Compound & Symmetry & Case & Theory & Remark & Result \\
\hline
RuTi & Pm-3m & Mo migration by the vacancy mechanism, on Ti's site, paired with a vacancy of Ti & optB86b-vdW on r²SCAN geometries & the same calculation in r2SCAN missed its lab check & E$_a$ for diffusion at constant c$_v$ 2.93 eV \\
amorphous InGaZnO4 & - & Zn atom (bonded to 4 O; 3.88 Å from the defect) at interstitial H (charge -1; as H on metal; nearest metals Zn at 1.7 Å, In at 1.9 Å, Zn at 2.6 Å, Zn at 3.4 Å and Ga at 3.4 Å) & HSE06 on r²SCAN geometries & such values missed their lab check; a learned potential made the glass; usually not the lowest form at this charge & ⁶⁷Zn quadrupole coupling constant (C_Q) -9.8 MHz \\